DFT results

Ag₂CdSnSe₃S (space group Cm) was studied in r2SCAN+rVV10 shifted to the HSE06 gap, where its static refractive index n(0) equals 2.79, its high-frequency relative permittivity equals 7.80, its n(589 nm) equals 2.90, its optical birefringence (λ → ∞) equals 0.087, its 589 nm birefringence equals 0.260 and its threshold energy for direct absorption of 1 per micrometer equals 0.87 eV.